We ran HSE06 hybrid DFT on monoclinic SrCaSb₂O₂Se₃ in #8 (remark: doubtful: it includes the strain energy of another functional's geometry) and found that its mixing energy relative to Ca₂Sb₂O₂Se₃ and Sr₂Sb₂O₂Se₃ in the C2/m structure is 1.744 meV/atom.